DFT results

Calculations on Ru self-diffusion along the coincidence interface of Ru(0001) with Ti-terminated TiN(111) (16:13 coincidence cell, rotation angle 13.9°, TiN strained by 0.3% and 0.3%) with r2SCAN meta-GGA (remark: this method missed its lab check; an idealized interface) yield a vacancy migration barrier along [2-1-10] (Ru vacancy) of 2.26 eV, a vacancy migration barrier along [01-10] (Ru vacancy) of 2.26 eV, a self-interstitial migration barrier along [2-1-10] (Ru) of 1.35 eV and a self-interstitial migration barrier along [01-10] (Ru) of 1.35 eV.